Calculated properties

| compound | symmetry | case | functional | result |
|---|---|---|---|---|
| double perovskite Cs2AgSbBr6 | - | - | SevenNet-l3i5 (machine-learned potential) | average volume per atom 36.7 Å^3/atom |
| ordered Hf0.5Zr1.5Hg | P4mm | - | r2SCAN meta-GGA | E_form -0.20 eV per atom |
| LaTeBr | P4/nmm | constrained to the LaTeCl lattice | LC-ωPBE | computed energy gap 5.26 eV |
| Ru5Ge | P2/m | - | HISS | computed energy gap 0.00 eV |